DFT results

monoclinic BiSbS2O6F2 (No. 6) | SevenNet-0 (machine-learned potential) (remark: doubtful: the cell and its end members may not have kept one structure) | mixing energy relative to BiSO3F and SbSO3F in the P21/m structure 5.697 meV/atom